crystal; space group; system; theory; remark; result
ordered In0.2Al0.8N; I-4, no. 82; -; HISS; doubtful; hole mass (harmonic mean over directions) 0.683 m_e
TaGe2; P3_212, no. 153; neutral V(Ta) defect, supercell size: 27 atoms, chemical potential limit: Ge-rich; AM05; doubtful: it includes the strain energy of another functional's geometry; formation energy 1.5 eV
(100)-oriented Ta2Co2Al surface; P4/mbm, no. 127; d_slab = 10.2 Å; SevenNet-0 (machine-learned potential); -; surface energy 2.1 J/m²
NiSb2; Pa-3, no. 205; -; r2SCAN; -; lattice constant a 6.273 Å
TiNb2; I4/mmm, no. 139; neutral V(Ti) defect, supercell of 27 atoms; r2SCAN; -; density of states within about 0.4 eV of the Fermi level 1.404 states/eV per atom
BeO; P6_3/m, no. 176; neutral V(Be) defect, supercell of 36 atoms; r2SCAN; -; "mean outward shift of the defect site's first shell of neighbours 0.133 Å; largest shift of a host atom 0.179 Å"
(100)-oriented CrPtNi3 surface; C2/m, no. 12; d_slab = 12.7 Å; PBEsol; -; surface energy 2.4 J/m²
L12 Fe3Ni; -; -; EAM (force field); -; "shear modulus (Hill average) 83.72 GPa; Young's modulus (Hill average) 221.3 GPa; energy of mixing from Ni and Fe in the Fm-3m structure -67.81 meV/atom; Poisson's ratio (Hill average) 0.322; longitudinal speed of sound in a polycrystal 5.986 km/s; transverse speed of sound in a polycrystal 3.067 km/s"
(11-20)-oriented CuHfNS surface; R-3m, no. 166; d_slab = 5.4 Å; PBEsol; -; calculated band gap 0.5 eV
LaAlGe; P6_3/mmc, no. 194; Si(Al) defect, 1/12 substitution; r2SCAN; -; substitution energy 0.5 eV
scheelite-type CaMoO4; I41/a; (001) surface, 8.5 Å film; HSE06; -; ionization potential 8.5 eV
AgNCO; P2_1/m, no. 11; Se(C) defect, 1/8 substitution; SevenNet-l3i5 (machine-learned potential); doubtful: it includes the strain energy of another functional's geometry; substitution energy 2.4 eV